Computed values

TaIr<sub>8</sub> in No. 139 by SevenNet-l3i5 (machine-learned potential) (remark: without LO-TO splitting) => highest zone-center phonon 189 cm⁻¹
TiRhCu in I4mm, neutral Ti vacancy, 27-atom cell by HISS => density of states within about 0.4 eV of the Fermi level 0.298 states/eV per atom
Au<sub>4</sub>In<sub>7</sub>Bi in No. 215, neutral vacancy on the In sublattice (site 2 of 3), 24 atoms per supercell, pure elements as reference by AM05 (remark: doubtful: it includes the strain energy of another functional's geometry) => formation energy 1.4 eV
W<sub>3</sub>MoGe<sub>2</sub>Si<sub>6</sub> in No. 6, neutral vacancy on the Si sublattice (next to 2 Ge, 3 Si and 5 W), 24 atoms per supercell, pure elements as reference by rev-vdW-DF2 (remark: doubtful: it includes the strain energy of another functional's geometry) => formation energy 2.3 eV
YPt<sub>2</sub>In in No. 11, (010) slab, 8.7 Å thin film by DFT-HSE06 => work function 4.1 eV
CaLaYAg in No. 99 by r2SCAN+D3(BJ)-ATM => theoretical band gap 0.0 eV
Pt3Cu2Al10 in I4/mmm, Zn substituting for Cu, 1 in 4 by DFT-r2SCAN => density of states within about 0.4 eV of the Fermi level 0.345 states/eV per atom
CsTiO<sub>6</sub>I in No. 149 by DFT-PBEsol => bulk modulus 52 GPa